Computed values

HSE06 gives Ga substituting for Sn (site 3 of 6) in AuCuSn2 (P1) (1 in 12) an electronic DOS in a window of about ±0.4 eV centered on the Fermi energy of 0.307 states/eV per atom.